With r2SCAN, we obtain for Ba2Sr2MnFeTaWO12 (No. 146) a density of 7.04 g/cm³, an energy above competing phases of 16 meV/atom and a cohesive energy of 6.13 eV/atom.
In experiments on ScSi (Cmcm), the density is 3.363 g/cm³ (X-ray). Calculations on scandium monosilicide (ScSi) (No. 189) with r2SCAN yield a density of 2.99 g/cm³, an energy above competing phases of 184 meV/atom, a cohesive energy of 5.03 eV/atom and a states at Fermi level of 0.27 per eV per atom.
Calculations on Ni2Pd3Au (No. 38) with r2SCAN yield a density of 12.43 g/cm³, an energy above competing phases of 23 meV/atom, a cohesive energy of 4.20 eV/atom and a states at Fermi level of 0.59 per eV per atom.
With r2SCAN+rVV10, we obtain for CsTlGe2Te3 (No. 198) a density of 5.42 g/cm³, an energy above competing phases of 142 meV/atom and a cohesive energy of 2.98 eV/atom.
Calculations on Ir2O3 (Pmn21) with r2SCAN yield a density of 12.89 g/cm³, an energy above competing phases of 81 meV/atom, a cohesive energy of 5.33 eV/atom and a states at Fermi level of 0.56 per eV per atom.
Calculations on TlAuSe (Cmcm) with optB86b-vdW yield a density of 9.30 g/cm³ and an energy above competing phases of 40 meV/atom.
Calculations on BiMg3O5 (Pnnm) with r2SCAN+rVV10 yield a density of 5.75 g/cm³, an energy above competing phases of 60 meV/atom and a cohesive energy of 4.82 eV/atom.
With r2SCAN, we obtain for Ta2Ru3 (No. 12) a density of 14.42 g/cm³, an energy above competing phases of 23 meV/atom, a cohesive energy of 7.36 eV/atom and a states at Fermi level of 0.40 per eV per atom.
Calculations on Sr2CoO3Cl (Cmme) with r2SCAN+U+rVV10 yield a density of 4.90 g/cm³ and an energy above competing phases of 9 meV/atom.
With r2SCAN, we obtain for HfCrSn2 (Pbam) (no spin) a density of 10.19 g/cm³, a cohesive energy of 4.09 eV/atom and a states at Fermi level of 0.565 per eV per atom.
Calculations on PZT 75/25 (Pb4Zr3TiO12) (No. 107) with r2SCAN yield a density of 7.85 g/cm³, an energy above competing phases of 40 meV/atom and a cohesive energy of 6.01 eV/atom.
With r2SCAN, we obtain for YScMnNiIr (No. 57) a density of 7.94 g/cm³ and a states at Fermi level of 0.565 per eV per atom.
With r2SCAN, we obtain for LaSn3Si3 (P-1) a density of 5.63 g/cm³, an energy above competing phases of 41 meV/atom, a cohesive energy of 4.24 eV/atom and a states at Fermi level of 0.35 per eV per atom.
Calculations on Hf2TeO6 (No. 14) with r2SCAN+rVV10 yield a density of 8.73 g/cm³, an energy above competing phases of 27 meV/atom and a cohesive energy of 6.59 eV/atom.
Calculations on Sc2SnSe5 (C2/m) with r2SCAN+rVV10 yield a density of 4.94 g/cm³ and a cohesive energy of 4.48 eV/atom.
With r2SCAN, we obtain for MgMn2Pd3 (No. 12) a density of 8.32 g/cm³, an energy above competing phases of 24 meV/atom, a cohesive energy of 3.99 eV/atom and a states at Fermi level of 0.19 per eV per atom.